Computed values

| Formula | Space group | Method | Result | lab value |
|---|---|---|---|---|
| Na$_{5}$InO$_{4}$ | No. 59 | hybrid DFT (HSE06) | theoretical direct gap E$_{g}$^dir 3.31 eV | - |
| Sr3Zn2O4Cl2 | I4/mmm | DFT (r2SCAN) | theoretical direct gap E$_{g}$^dir 1.95 eV | - |
| magnesium bismuthate | No. 136 | hybrid DFT (HSE06) | theoretical direct gap E$_{g}$^dir 1.04 eV | optical gap = 1.61 eV (diffuse reflectance) |
| AgAuI$_{2}$ | No. 72 | hybrid DFT (HSE06) | theoretical direct gap E$_{g}$^dir 2.48 eV | - |
| double perovskite lead scandium antimonate | - | hybrid DFT (HSE06) | theoretical direct gap E$_{g}$^dir 3.88 eV | - |
| Tl$_{4}$Al$_{2}$O$_{5}$ | No. 5 | hybrid DFT (HSE06) | theoretical direct gap E$_{g}$^dir 2.24 eV; density 7.71 g/cm^3; formation energy ΔE$_{cp}$ relative to the most competing phases 33 meV per atom | - |
| yttrium trifluoride | No. 165 | hybrid DFT (HSE06) | theoretical direct gap E$_{g}$^dir 10.02 eV | - |
| CaSn(BO$_{3}$)$_{2}$ | No. 148 | hybrid DFT (HSE06) | theoretical direct gap E$_{g}$^dir 6.31 eV | - |